r2SCAN+rVV10 gives the band of the Ir-H stretch of IrH bonded to 9 Ir (one mode per cell) at the reacting site before the step Cl* + H* → HCl (earlier: HCl dissociates at a bond to H) on clean Ir(111) (1.0 nm² cell) (remark: not checked against measurements) an infrared band strength per cell for out-of-plane polarisation of 0.9 km/mol.